DFT results

A Ga atom (bonded to 4 O; 3.58 Å from the defect) at interstitial H (charge +1; as a hydroxyl; nearest metals Ga at 2.4 Å, Ga at 2.5 Å, Ga at 2.7 Å, Ga at 3.0 Å and Ga at 3.5 Å) in am-Ga₂O₃ was studied in r2SCAN (remark: not checked against measurements; a learned potential made the glass; includes a lasting rearrangement of the glass; without the cell's charged background, about 0.2 eV higher per unit of positive charge; with the core hole its sign may differ), where its initial-state chemical shift of the Ga 1s binding energy from its mean in the defect-free film equals -0.11 eV and its initial-state ΔBE(Ga 1s) vs. the same atom without the defect equals 0.00 eV.